First-principles data

3C-silicon carbide, Si self-interstitial, 3C stacking, Q = +1 e, electron spin 1/2, symmetry ≈ Cs
functional: HSE
remark: this charge is never the stable one; the state is in doubt
net spin on all the C atoms: 0.32 electrons
net spin on all the Si atoms: 0.68 electrons